one-shot HSE06 on r2SCAN+rVV10 orbitals and geometries gives an isolated slab with 5 metal-atom layers built from bulk ferroelectric Pca21 HfO2 in the (111) orientation (polarization along the c axis, (1×2) surface cell, 1 O²⁻ added to the positive side and 1 removed from the negative side per 90 Å²) (remark: not checked against measurements; the k-mesh can miss a band edge) an IP of the P+ surface of 7.71 eV, an E_vac − E_VBM at the negative polar surface of 7.46 eV, an electron affinity (positive polarization face) of 2.02 eV, an electron affinity (negative polarization face) of 1.77 eV and a calculated bandgap energy (counting any surface states) of 5.7 eV.
one-shot HSE06 on r2SCAN+rVV10 orbitals and geometries predicts that a free-standing (001) film of 6 cation layers cut from monoclinic (P21/c) ZrO2 (with 1 × (O replaced by 2 Cl) on each face per 27 Å² cell) (remark: not checked against measurements; the k-mesh can miss a band edge) has a two-surface average ionization energy (IE) of 9.03 eV, an electron affinity averaged over both surfaces of 3.91 eV and a calculated bandgap energy (counting any surface states) of 5.1 eV.
r2SCAN+rVV10 predicts that an isolated slab with 4 metal-atom layers built from bulk antipolar Pbca Hf0.5Zr0.5O2 in the (100) orientation (orientation given in the axes of a 10.0 × 5.2 × 5.1 Å cell, Hf planes alternating with Zr planes, both faces clean) (remark: not checked against measurements; the k-mesh can miss a band edge) has a two-surface average ionization energy (IE) of 7.42 eV, an electron affinity averaged over both surfaces of 3.23 eV and a calculated bandgap energy (counting any surface states) of 4.2 eV.
one-shot HSE06 on r2SCAN+rVV10 orbitals and geometries gives a free-standing wurtzite (P6_3mc) AlN(10-10) slab with 6 cation layers (cell: 2×1, cell area: 31 Å², H2O uptake: 2 per face per cell) (remark: this method missed its lab check; sensitive to the arrangement of H; the k-mesh can miss a band edge) a bulk-referenced ionization potential (average of the two surfaces) of 7.63 eV.